## H at an O vacancy site in amorphous In Y oxide with In and Y in the atomic ratio 5:1, 6 sampled sites that can trap electrons, Fermi level at the conduction band minimum
hybrid DFT (HSE06) results
remark: a learned potential made the glass; not checked against measurements
fraction of sites with thermodynamically stable charge state +1: 100 %